Calculated properties

Fr2Li3At5 (C2/m) by r2SCAN+rVV10 -> formation enthalpy -1.30 eV per atom
tetragonal Au6 Mg1 (P4/mmm) by r²SCAN -> formation enthalpy -0.17 eV per atom
tetragonal H5 K2 Na1 Zn1 (I4/mcm) by r²SCAN -> formation enthalpy -0.26 eV per atom
tetragonal As1 Fe1 Pt5 (P4/mmm) by r²SCAN -> formation enthalpy -0.30 eV per atom
Tl4PbCdO8 (R3m) by r²SCAN -> formation enthalpy -0.85 eV per atom
orthorhombic Na1 Te4 Y3 (Cmmm) by r2SCAN+rVV10 -> formation enthalpy -1.57 eV per atom
trigonal Ba1 Br9 Cs3 Mg2 (P-3m1) by r2SCAN+rVV10 -> formation enthalpy -2.00 eV per atom
CuPd2Se4 (Fd-3m) by r²SCAN -> formation enthalpy -0.30 eV per atom
ZrRhCu (Imm2) by r²SCAN -> formation enthalpy -0.52 eV per atom
Sr2Cu2TeO6Br2 (P21/c) by r²SCAN -> formation enthalpy -1.71 eV per atom
rhombohedral ordered YTe0.5Se0.5 (R3m) by r2SCAN+rVV10 -> formation enthalpy -1.83 eV per atom
tetragonal C1 Co2 Ga1 Mn1 (P4/mmm) by r²SCAN -> formation enthalpy -0.02 eV per atom
Sc4CPSe2 (P2/m) by r²SCAN -> formation enthalpy -1.59 eV per atom
tetragonal In3 Pt4 Sr2 Y1 (P-4m2) by r²SCAN -> formation enthalpy -0.87 eV per atom
orthorhombic Cu3 Pt3 Rh2 (Immm) by r²SCAN -> formation enthalpy -0.07 eV per atom
monoclinic Au4 Ca3 Pd2 (C2/m) by r²SCAN -> formation enthalpy -0.68 eV per atom
Ca2Au7Ga2 (C2/m) by r²SCAN -> formation enthalpy -0.49 eV per atom
tetragonal Ce1 H4 Pu1 (P4/mmm) by r²SCAN -> formation enthalpy -0.65 eV per atom
Sr3NiP2 (Pnma) by r2SCAN+rVV10 -> formation enthalpy -0.98 eV per atom
monoclinic N1 Na1 Tl1 (C2/m) by r²SCAN -> formation enthalpy -0.09 eV per atom
tetragonal Ru5 Si2 Ta1 Y2 (P4/mbm) by r²SCAN -> formation enthalpy -0.73 eV per atom
Tl2CrCl4 (I4/mmm) by r2SCAN+U+rVV10 -> formation enthalpy -1.24 eV per atom
orthorhombic lead(II) oxide (Cmcm) by r2SCAN+rVV10 -> formation enthalpy -1.22 eV per atom [observed: PbO (β (yellow)): formation enthalpy = -51.94 kcal/mol (298 K)]
tetragonal Nb1 Ti2 Zn3 (P4/mmm) by r²SCAN -> formation enthalpy -0.22 eV per atom
tetragonal Au9 Cu2 Pd1 (P4/mmm) by r²SCAN -> formation enthalpy -0.04 eV per atom
orthorhombic Al3 Mg1 Y1 (Cmcm) by r²SCAN -> formation enthalpy -0.29 eV per atom
IrTe3 (P21/c) by r2SCAN+rVV10 -> formation enthalpy -0.28 eV per atom
cubic ordered CsSn0.5Ge0.5I3 (Fm-3m) by r2SCAN+rVV10 -> formation enthalpy -0.99 eV per atom
rhombohedral Au6 In1 (R-3) by r²SCAN -> formation enthalpy -0.01 eV per atom
tetragonal Hf1 In5 Rh1 (P4/mmm) by r²SCAN -> formation enthalpy -0.29 eV per atom
orthorhombic B3 Na3 O9 Y2 (Amm2) by r²SCAN -> formation enthalpy -2.88 eV per atom
tetragonal Ni3 Ta2 (P4/nmm) by r²SCAN -> formation enthalpy -0.29 eV per atom